Calculated properties

We ran DFT-r2SCAN on the Sr-Ni-Ga compound Sr3Ni3Ga8 (space group No. 71) and found that its closest Ni–Ga contact distance is 2.40 Å, its closest Sr–Ni contact distance is 3.08 Å and its closest Sr–Ga contact distance is 3.14 Å.
We ran DFT-r2SCAN on the Sc-Ag-In compound Sc2AgIn3 (space group No. 25) and found that its closest Ag–In contact distance is 2.71 Å, its smallest indium–indium separation d_min is 2.84 Å, its closest Sc–In contact distance is 3.15 Å and its closest Sc–Ag contact distance is 3.18 Å.
We ran r2SCAN+rVV10 on rubidium cerium chloride (Rb2CeCl8) (space group No. 12) and found that its smallest chlorine–chlorine separation d_min is 2.06 Å, its closest Ce–Cl contact distance is 2.62 Å and its closest Rb–Cl contact distance is 3.17 Å.
We ran DFT-r2SCAN on the Cr-Al compound CrAl4 (space group No. 87) and found that its smallest aluminum–aluminum separation d_min is 2.70 Å and its closest Cr–Al contact distance is 2.74 Å.
When yttrium actinium gold silicide (YAcAu2Si2) (space group No. 164) is calculated with DFT-r2SCAN, the closest Au–Si contact distance is 2.52 Å, the closest Y–Au contact distance is 3.11 Å and the closest Ac–Si contact distance is 3.36 Å.
When TiMnRh6 (space group P4/mmm) is calculated with DFT-r2SCAN, the smallest rhodium–rhodium separation d_min is 2.69 Å, the closest Mn–Rh contact distance is 2.70 Å and the closest Ti–Rh contact distance is 2.70 Å.
We ran DFT-r2SCAN on Y6Cu2Ga (space group Immm) and found that its smallest copper–copper separation d_min is 2.38 Å, its closest Y–Cu contact distance is 2.77 Å and its closest Y–Ga contact distance is 3.04 Å.
We ran r2SCAN+rVV10 on 2MC-Sb5O7I and found that its closest Sb–O contact distance is 1.95 Å and its closest O–I contact distance is 3.59 Å.
We ran DFT-r2SCAN on calcium iridium palladium silicide (CaIrPdSi2) (space group No. 119) and found that its closest Ir–Si contact distance is 2.42 Å, its closest Pd–Si contact distance is 2.42 Å and its closest Ca–Si contact distance is 3.15 Å.
We ran DFT-r2SCAN on the Fe-Cu compound FeCu3 (space group No. 187) and found that its smallest copper–copper separation d_min is 2.53 Å and its smallest iron–iron separation d_min is 2.53 Å.
When cesium thallium indium iodide (CsTlIn2I8) (space group No. 148) is calculated with r2SCAN+rVV10, the closest In–I contact distance is 2.72 Å, the closest Tl–I contact distance is 3.46 Å and the closest Cs–I contact distance is 4.09 Å.
When rubidium thulium bismuth telluride (Rb3Tm2BiTe6) (space group No. 12) is calculated with r2SCAN+rVV10, the closest Tm–Te contact distance is 3.06 Å, the closest Bi–Te contact distance is 3.14 Å and the closest Rb–Te contact distance is 3.57 Å.
We ran DFT-r2SCAN on LiAgGeO3 (space group Pnma) and found that its closest Ge–O contact distance is 1.80 Å, its closest Li–O contact distance is 1.87 Å and its closest Ag–O contact distance is 2.12 Å.
When the Ti-Rh-Ir-Al compound TiRhIrAl (space group No. 216) is calculated with DFT-r2SCAN, the closest Ir–Al contact distance is 2.64 Å, the closest Rh–Al contact distance is 2.64 Å and the closest Ti–Rh contact distance is 2.64 Å.
We ran r2SCAN+rVV10 on potassium thallium rhodium chloride (KTl2RhCl6) (space group No. 14) and found that its closest Rh–Cl contact distance is 2.35 Å, its closest K–Cl contact distance is 2.98 Å and its closest Tl–Cl contact distance is 3.14 Å.
When LaCu2GeN (space group No. 63) is calculated with DFT-r2SCAN, the closest Cu–N contact distance is 1.99 Å, the closest Cu–Ge contact distance is 2.45 Å and the closest La–N contact distance is 2.61 Å.
We ran r2SCAN+rVV10 on thallium bismuth indium selenide (Tl3Bi2InSe6) (space group No. 12) and found that its closest In–Se contact distance is 2.78 Å, its closest Bi–Se contact distance is 2.94 Å and its closest Tl–Se contact distance is 3.22 Å.
When magnesium titanium tantalum nitride (Mg2TiTa2N6) (space group No. 12) is calculated with DFT-r2SCAN, the closest Ti–N contact distance is 2.01 Å, the closest Ta–N contact distance is 2.06 Å and the closest Mg–N contact distance is 2.20 Å.
We ran r2SCAN+rVV10 on K8SrPo6 (space group No. 121) and found that its smallest polonium–polonium separation d_min is 3.18 Å, its closest Sr–Po contact distance is 3.32 Å and its closest K–Po contact distance is 3.63 Å.
We ran r2SCAN+rVV10 on Y4GeSb2As (space group P2/m) and found that its closest Y–As contact distance is 2.93 Å, its closest Y–Ge contact distance is 2.93 Å and its closest Y–Sb contact distance is 3.07 Å.
When Rb3CaPu2S6 (space group C2/m) is calculated with r2SCAN+rVV10, the closest Pu–S contact distance is 2.76 Å, the closest Ca–S contact distance is 2.86 Å and the closest Rb–S contact distance is 3.27 Å.
When the In-Sn-Bi compound InSnBi (space group No. 160) is calculated with r2SCAN+rVV10, the closest Sn–Bi contact distance is 3.07 Å and the closest In–Sn contact distance is 3.14 Å.
When francium chloride (FrCl5) (space group No. 12) is calculated with r2SCAN+rVV10, the smallest chlorine–chlorine separation d_min is 2.06 Å and the closest Fr–Cl contact distance is 3.58 Å.
When Ag3MoI2Br6 (space group C2/m) is calculated with r2SCAN+U+rVV10, the closest Mo–Br contact distance is 2.59 Å and the closest Ag–I contact distance is 2.78 Å.
When the Ca-Cu-In compound Ca11Cu4In9 (space group No. 65) is calculated with DFT-r2SCAN, the closest Ca–Cu contact distance is 2.90 Å, the closest Cu–In contact distance is 2.92 Å and the closest Ca–In contact distance is 3.22 Å.
When CaLa2ZrAs4 (space group P2/m) is calculated with r2SCAN+rVV10, the closest Zr–As contact distance is 2.79 Å, the closest Ca–As contact distance is 2.93 Å and the closest La–As contact distance is 2.99 Å.
When the Cr-Ru-Ir-Ga compound CrRuIrGa (space group No. 216) is calculated with DFT-r2SCAN, the closest Cr–Ir contact distance is 2.60 Å, the closest Cr–Ru contact distance is 2.60 Å and the closest Ru–Ga contact distance is 2.60 Å.
We ran DFT-r2SCAN on the Ca-Mg-Sn compound CaMgSn (space group No. 62) and found that its closest Mg–Sn contact distance is 2.91 Å and its closest Ca–Sn contact distance is 3.26 Å.
We ran DFT-r2SCAN on the La-Co-Pt compound La8Co3Pt (space group No. 1) and found that its closest La–Co contact distance is 2.30 Å, its closest Co–Pt contact distance is 2.69 Å and its closest La–Pt contact distance is 2.81 Å.
When rhodium tin bismuth telluride (Rh7SnBi2Te2) (space group No. 12) is calculated with DFT-r2SCAN, the closest Rh–Te contact distance is 2.59 Å, the closest Rh–Bi contact distance is 2.69 Å, the smallest rhodium–rhodium separation d_min is 2.74 Å and the closest Rh–Sn contact distance is 2.74 Å.
We ran r2SCAN+U on Ni6(P3O10)(P2O7)2 (space group No. 11) and found that its closest P–O contact distance is 1.49 Å and its closest Ni–O contact distance is 1.97 Å.
We ran r2SCAN+U on ScInW2O8 (space group P-3m1) and found that its closest W–O contact distance is 1.74 Å, its closest Sc–O contact distance is 2.09 Å and its closest In–O contact distance is 2.93 Å.